DFT results

Compound & Space group & Theory & Static k value & observed \\
\hline
LiAl(PO4)(OH) & P-1 & r2SCANh & 6.8 & - \\
clinopyroxene MgCaSi$_{2}$O$_{6}$ & - & r2SCAN+rVV10 & 8.0 & static permittivity = 7.16 (diopside) \\